Calculated properties

Within r2SCAN+rVV10, the reaction N-H* + B(OiPr)3 → N-B(OiPr)2* + iPrOH (first ligand exchange) on β-Si3N4(0001) terminated with 6.0 NH2 and 6.0 NH groups per nm² (calculated in a cell of 1.50 square nanometers) is found to have a highest occupied orbital energy E_HOMO of the unreacted slab (vacuum level at zero) of -4.24 eV, a pre-reaction slab LUMO (vs. vacuum) of -0.54 eV and an outward dipole moment of the cell at the transition state relative to the unreacted surface of -0.14 e Å.
Within RPBE//r2SCAN+rVV10, the ligand transfer F* + Zn(C2H5)2 → C2H5* + ZnF(C2H5), which hands C2H5 to a top Zr atom (originally bonded to 5 F and 3 O) on fluorinated (-111) facet of m-ZrO2 carrying 18.0 F per square nanometre (simulation cell with a 1.33 nm² cross-section parallel to the surface) (remark: not checked against measurements; the starting site has a lower form; the surface is metastable, as it has a lower form) is found to have an adsorption energy of the reactant in the initial state, negative when bound of 0.53 eV, an energy change of reaction, separated reactants to products after desorption of 1.27 eV, an energy change from the separated reactants to the products as adsorbed, desorption not included of 1.56 eV and an energy to desorb the gaseous product of -0.29 eV.
The band of the antisymmetric C-H stretch of CH3 bonded to N (the higher in wavenumber of 2 such; 6 modes per cell) at the reacting site after the step Zr-O-H* + Hf(NMe2)4 → Zr-O-Hf(NMe2)3* + HNMe2 (earlier: ZrCl4 binds at O-H and loses Cl as HCl, then H2O replaces the grafted group's Cl with OH, releasing HCl (three times)) on α-cristobalite SiO2(101) with 4.9 single silanols per nm² (1.6 nm² cell) was studied in r2SCAN+rVV10 (remark: not checked against measurements; the product may have lower forms), where its infrared band strength per cell for out-of-plane polarisation equals 26 km/mol.
Within r2SCAN on HSE06 geometries, Zr on Hf's site next to interstitial O in monoclinic HfO2 (P21/c) (charge +1, spin 1/2, about C1 symmetry, nucleus: Hf with 8 O at 2.06 to 2.58 Å, 2.58 Å from the atom with the most spin) (remark: this charge is never the stable one) is found to have a net spin within the atom's Voronoi cell of -0.004 electrons.
Si on Hf's site (3.6 Å into the monoclinic HfO2(010) from the electrode's outer plane; nearest its centre are Si at 0.0 Å, O at 1.6 Å and O at 1.6 Å) in a stack of monoclinic HfO2(010) between TiN(001) electrodes with 3.7 more O per nm² was studied in PBEsol on r2SCAN geometries (remark: atoms' shifts narrowly missed their lab check; one small model of the interface; includes a wider rearrangement of the stack), where its defect-induced O 1s XPS binding energy shift in the initial-state approximation for the one atom of the lower-valued of 2 types located 1.6 Å from the center of the defect equals 0.23 eV, its defect-induced ΔE_B(O 1s) (initial state, one atom 1.6 Å from the defect center, higher of 2 distinct values there) equals 0.39 eV, its average initial-state O 1s BE shift due to the defect for 2 atoms 1.7 Å from its center equals 0.50 eV, its initial-state ΔBE(O 1s) due to the defect (single atom, 3rd highest ΔBE of 3 site types 3.0 Å from defect center) equals -0.45 eV, its initial-state O 1s core-electron binding energy shift (ΔCEBE) induced by the defect on one atom lying 3.0 Å from its centre, the 2nd of 3 classes at that radius from highest to lowest value equals -0.13 eV and its initial-state O 1s core-electron binding energy shift (ΔCEBE) induced by the defect on one atom lying 3.0 Å from its centre, the highest in value of 3 classes at that radius equals 0.09 eV.
Within harmonic transition-state theory on optB88-vdW//rev-vdW-DF2, Ir(CH2CHCH2)(CO)3_ads → Ir(CH2CHCH2)(CO)2_ads + CO_ads on the Ir(211) slab (areal density of preadsorbed CO = 7.7 nm⁻²) (1.82 nm² of surface per periodic cell) (remark: the same calculation in rev-vdW-DF2 missed its lab check on clean surfaces' barriers; may be too fast, as any rise to the separated fragments isn't counted) is found to have a common logarithm of the reaction probability per surface collision from the gas phase at 300 °C, layer blocking not included of 0.0.
O-site Si in cubic Sc2O3 (using elemental reference phases for the atomic chemical potentials) was studied in rev-vdW-DF2 with HSE06 band edges (remark: an unsure finite-size correction; not checked against measurements), where its defect formation energy at mid-gap equals 7.04 eV and its stable charge state q at midgap E_F equals 4 e.
The band of the antisymmetric deformation of GeH3 bonded to Ge (mixed with the antisymmetric deformation of GeH3 bonded to Si; 2 modes per cell) at the reacting site after the step Ge2H6(g) → GeH3* + GeH3* (at the two atoms of one dimer (bare Si and bare Ge)) on otherwise H-covered Si(001)-2×1 (2.4 nm² cell) was studied in rev-vdW-DF2 (remark: not checked against measurements; the product may have lower forms), where its infrared band strength per cell for out-of-plane polarisation equals 2.0 km/mol.